DFT results

H₃C-SnH₃ bond activation by insertion of SiHCl
functional: CCSD(T) at the basis limit
insertion activation energy ΔE‡: 41.70 kJ/mol
Δ_rE: -231.71 kJ/mol
singlet–triplet gap of the inserting species: 148.18 kJ/mol

H₃C-SiH₃ bond activation by insertion of GeH₂
functional: CCSD(T) at the basis limit
insertion activation energy ΔE‡: 73.87 kJ/mol
Δ_rE: -148.74 kJ/mol
singlet–triplet gap of the inserting species: 112.28 kJ/mol

the insertion of BCl into H3C-SiH3
functional: r²SCAN (PySCF)
insertion activation energy ΔE‡: 58.67 kJ/mol
Δ_rE: -273.17 kJ/mol
singlet–triplet gap of the inserting species: 184.82 kJ/mol

H₃Si-SiH₃ bond activation by insertion of P(PH₂)
functional: ωB97M-V (Psi4)
insertion activation energy ΔE‡: 29.95 kJ/mol
Δ_rE: -252.79 kJ/mol
singlet–triplet gap of the inserting species: 7.34 kJ/mol

H₃C-SiH₃ bond activation by insertion of Ga(NH₂)
functional: OrbMol (a learned potential, on PBE0 structures)
insertion activation energy ΔE‡: 180.84 kJ/mol
Δ_rE: -34.64 kJ/mol

H₃Si-SnH₃ bond activation by insertion of AlF
functional: CCSD(T) (PySCF, basis: jun-cc-pV(T+d)Z)
insertion activation energy ΔE‡: 108.48 kJ/mol
Δ_rE: -61.64 kJ/mol

H₃Si-GeH₃ bond activation by insertion of Ga(CH₃)
functional: MP2 (Psi4)
insertion activation energy ΔE‡: 81.56 kJ/mol
Δ_rE: -92.76 kJ/mol
singlet–triplet gap of the inserting species: 218.31 kJ/mol

GaF + ClH₂Si–F insertion reaction
functional: OrbMol (a learned potential, on PBE0 structures)
insertion activation energy ΔE‡: 130.27 kJ/mol
Δ_rE: 61.31 kJ/mol

H₃Si-SiH₃ bond activation by insertion of GeH(CH₃)
functional: HSE06 (Psi4)
insertion activation energy ΔE‡: 12.74 kJ/mol
Δ_rE: -170.74 kJ/mol
singlet–triplet gap of the inserting species: 113.47 kJ/mol

H₃C-SiH₃ bond activation by insertion of CHI
functional: OrbMol (a learned potential, on PBE0 structures)
insertion activation energy ΔE‡: 9.16 kJ/mol
Δ_rE: -368.80 kJ/mol
singlet–triplet gap of the inserting species: 11.09 kJ/mol

H₃C-SiF₃ bond activation by insertion of BCl
functional: CCSD(T) at the basis limit
insertion activation energy ΔE‡: 98.53 kJ/mol
Δ_rE: -218.11 kJ/mol
singlet–triplet gap of the inserting species: 247.59 kJ/mol

H₃Si-SiH₂Cl bond activation by insertion of SiH(OH)
functional: CCSD(T) at the basis limit
insertion activation energy ΔE‡: 21.83 kJ/mol
Δ_rE: -168.59 kJ/mol
singlet–triplet gap of the inserting species: 169.08 kJ/mol

H₃C-SiH₃ bond activation by insertion of AlBr
functional: OrbMol (a learned potential, on PBE0 structures)
insertion activation energy ΔE‡: 185.71 kJ/mol
Δ_rE: -63.12 kJ/mol
singlet–triplet gap of the inserting species: 117.28 kJ/mol

H₃Si-SnH₃ bond activation by insertion of Al(OH)
functional: OrbMol (a learned potential, on PBE0 structures)
insertion activation energy ΔE‡: 104.52 kJ/mol
Δ_rE: -11.95 kJ/mol

H₃Si-NH₂ bond activation by insertion of SiHCl
functional: MP2 (PySCF)
insertion activation energy ΔE‡: -27.46 kJ/mol
Δ_rE: -209.44 kJ/mol

H₃Si-SiH₃ bond activation by insertion of Al(SiH₃)
functional: CCSD(T) (PySCF, jul-cc-pV(D+d)Z)
insertion activation energy ΔE‡: 62.58 kJ/mol
singlet–triplet gap of the inserting species: 137.40 kJ/mol

the insertion of CFI into H3C-SiH3
functional: OrbMol (a learned potential, on PBE0 structures)
insertion activation energy ΔE‡: 55.43 kJ/mol
Δ_rE: -267.23 kJ/mol
singlet–triplet gap of the inserting species: 116.46 kJ/mol

the insertion of SiHF into H3Si-SH
functional: OrbMol (a learned potential, on PBE0 structures)
insertion activation energy ΔE‡: 5.92 kJ/mol
Δ_rE: -187.24 kJ/mol

H₃Si-SiH₃ bond activation by insertion of Ga(CH₃)
functional: r²SCAN (PySCF)
insertion activation energy ΔE‡: 70.40 kJ/mol
Δ_rE: -91.52 kJ/mol
singlet–triplet gap of the inserting species: 198.83 kJ/mol

H₃Si-SnH₃ bond activation by insertion of AlCl
functional: CCSD(T) at the basis limit
insertion activation energy ΔE‡: 85.88 kJ/mol
Δ_rE: -79.83 kJ/mol
singlet–triplet gap of the inserting species: 290.86 kJ/mol

H₃Si-SiH₃ bond activation by insertion of AlBr
functional: OrbMol (a learned potential, on PBE0 structures)
insertion activation energy ΔE‡: 136.05 kJ/mol
singlet–triplet gap of the inserting species: 117.28 kJ/mol

the insertion of SiHCl into H3Si-SiH3
functional: ωB97M-V (Psi4, def2-TZVPD, basis: jun-cc-pV(Q+d)Z)
insertion activation energy ΔE‡: 18.99 kJ/mol
Δ_rE: -176.04 kJ/mol
singlet–triplet gap of the inserting species: 159.71 kJ/mol

H₃Si-SiH₃ bond activation by insertion of CCl(SH)
functional: OrbMol (a learned potential, on PBE0 structures)
insertion activation energy ΔE‡: 10.70 kJ/mol
Δ_rE: -280.55 kJ/mol
singlet–triplet gap of the inserting species: 101.99 kJ/mol

H₃Si-SiH₃ bond activation by insertion of AlCl
functional: OrbMol (a learned potential, on PBE0 structures)
insertion activation energy ΔE‡: 138.21 kJ/mol
Δ_rE: -56.31 kJ/mol
singlet–triplet gap of the inserting species: 100.79 kJ/mol